First-principles data

Formula & Space group & System & Theory & Result \\
\hline
V$_{3}$TcMn$_{2}$ intermetallic & Cmmm, orthorhombic & - & r2SCAN meta-GGA & mean atomic volume 13.4 Å3/atom \\
Bi$_{12}$MoO$_{20}$ (bismuth molybdenum oxide) & I23, cubic & - & r²SCAN+rVV10 & formation energy per atom -1.40 eV per atom \\
V$_{4}$WSi$_{3}$ (vanadium tungsten silicide) & I4/mcm, tetragonal & - & r2SCAN meta-GGA & density 7.37 g/cm3; ΔE vs. competing phases 34 meV atom⁻¹; cohesive energy of the solid 5.60 eV per atom; Fermi-level density of states 0.55 per eV per atom \\
Sr5Ca3Nb8Si4O28 & P1 & - & r2SCAN meta-GGA & density 4.87 g/cm3; cohesive energy of the solid 6.46 eV per atom \\
(10-13) BiCuSI$_{2}$ surface & P3m1, trigonal & - & r²SCAN+rVV10 & surface energy per unit area 0.29 J/m^2 \\
HgInP2 & P-4m2 & face: (0 0 1) & r²SCAN+rVV10 & average surface energy of the equilibrium crystal shape 0.48 J/m^2; relative area of the most exposed facet family in the Wulff construction 43 %; flatness of the Wulff construction 1; elongation of the crystal's equilibrium form 1.07; sphericity of the Wulff shape 0.97; formation energy ΔE$_{f}$ for a 5 nm crystallite 0.158 eV per atom \\
Ni$_{4}$Al$_{7}$Se$_{2}$ (nickel aluminum selenide) & R-3m, rhombohedral & - & r2SCAN meta-GGA & density 4.54 g/cm3; ΔE vs. competing phases 126 meV atom⁻¹; cohesive energy of the solid 4.37 eV per atom; Fermi-level density of states 0.39 per eV per atom \\
BaSr$_{8}$CaSi$_{4}$Se$_{8}$ & Pmn2$_{1}$, orthorhombic & neutral Se vacancy, μ_Se at the Se-rich limit & r2SCAN meta-GGA & defect formation energy 4.75 eV \\
Ni26Bi15S16 & P1 & (001) surface & r2SCAN meta-GGA & r2SCAN molecular adsorption energy of H$_{2}$ -0.69 eV \\
GdY$_{2}$Sc$_{3}$O$_{6}$(O$_{2}$)$_{3}$ & P1, triclinic & - & r2SCAN meta-GGA & formation energy per atom -3.15 eV per atom \\
ordered NiGe$_{0.25}$Si$_{0.75}$ & P2$_{1}$/m, monoclinic & - & r2SCAN meta-GGA & mean atomic volume 12.2 Å3/atom \\
Hf$_{3}$GeO$_{8}$ & I-42m, tetragonal & - & r2SCAN meta-GGA & calculated VBM–CBM gap 5.22 eV \\